| Crystal | System | Theory | Remark | NQCC C_Q for Ga-71 [MHz] | Asymmetry parameter of the nuclear quadrupole interaction |
|---|---|---|---|---|---|
| amorphous InGaZnO4 with a low mass density of 5.24 g cm⁻³ | Ga atom (bonded to 4 O; 3.13 Å from the defect) at interstitial H (charge -1; as H on metal; nearest metals In at 1.7 Å, Ga at 3.1 Å, Ga at 3.5 Å, Zn at 3.7 Å and Ga at 3.7 Å) | r2SCAN meta-GGA | such values missed their lab check; a learned potential made the glass; usually not the lowest form at this charge | 17.1 | 0.33 |